1. the reaction Ru(hfac)2(CO)2* → Ru(CF3C(O)CC(CF3)O)(hfac)(CO)2* + H* on Ru(0001) precovered with 5.0 O per nm², 1.59 nm² cell, hfac: hexafluoroacetylacetonate: rev-vdW-DF2 (remark: this method missed its lab check on clean surfaces' barriers; the barrier may be too high, as the path starts above the reactants' lowest state; any barrier to entering the layer is left out) apparent activation barrier, referenced to the gas-phase reactant -0.89 eV
2. CH3CH2OH* → CH2CH2OH* + H* on Cp-precovered Ir(111) (1.9 Cp/nm²), 1.61 nm² cell: rev-vdW-DF2 (remark: this method missed its lab check on clean surfaces' barriers; the layer has a lower arrangement that the search missed; any barrier to entering the layer is left out) apparent activation barrier, referenced to the gas-phase reactant 0.15 eV
3. reaction Mo((CH3)3CN)2Cl2* → Mo(CH3C(CH2)(CH3)N)((CH3)3CN)Cl2* + H* on Mo(110) precovered with 11.4 Si per nm², 1.75 nm² cell: r²SCAN+rVV10//rev-vdW-DF2 (remark: the same calculation in rev-vdW-DF2 missed its lab check on clean surfaces' barriers; the surface itself rearranges) apparent activation barrier, referenced to the gas-phase reactant -1.28 eV
4. reaction Rh(acac)(cod)* → Rh(CH3C(O)CHC(CH2)O)(cod)* + H* on Rh(211) precovered with 7.9 O per nm², 1.78 nm² cell, acac: acetylacetonate, cod: 1,5-cyclooctadiene: rev-vdW-DF2 (remark: this method missed its lab check on clean surfaces' barriers) apparent activation barrier, referenced to the gas-phase reactant -0.25 eV